Within PET-OMAD-S (machine-learned potential), monoclinic ordered AlP$_{0.625}$Sb$_{0.375}$ [No. 6] is found to have an elastic Debye temperature θ$_D$ of 366.2 K.
Within HSE06, tetragonal titanium niobium molybdenum germanide (TiNbMoGe) [No. 99] is found to have an elastic Debye temperature θ$_D$ of 439.5 K.
trigonal B$_4$N$_2$PAs [No. 156] was studied in PBEsol, where its elastic Debye temperature θ$_D$ equals 965.5 K.
tetragonal Sc-Cu-Ga compound ScCu$_2$Ga [No. 123] was studied in PBEsol, where its elastic Debye temperature θ$_D$ equals 263.1 K.
trigonal Ca$_2$TeCl$_2$ [No. 164] was studied in LDA, where its elastic Debye temperature θ$_D$ equals 273.7 K.
CdCo3Ge2 [P6/mmm] was studied in PBEsol, where its elastic Debye temperature θ$_D$ equals 421.3 K.
Within PBEsol, orthorhombic Mo$_2$Nb$_2$CN$_3$ [No. 25] is found to have an elastic Debye temperature θ$_D$ of 799.2 K.
tetragonal ordered Mg$_{0.25}$Hg$_{0.75}$S [No. 121] was studied in PBEsol, where its elastic Debye temperature θ$_D$ equals 183.6 K.
Within r2SCAN, tetragonal cesium silver hydride (CsAgH$_3$) [No. 139] is found to have an elastic Debye temperature θ$_D$ of 164.9 K.
rhombohedral WSiC$_2$ [No. 160] was studied in PBEsol, where its elastic Debye temperature θ$_D$ equals 540.3 K.
Al2S2Te [I41md] was studied in PBEsol, where its elastic Debye temperature θ$_D$ equals 279.0 K.
TiCu2 [Fd-3m] was studied in EAM (force field), where its elastic Debye temperature θ$_D$ equals 387.8 K.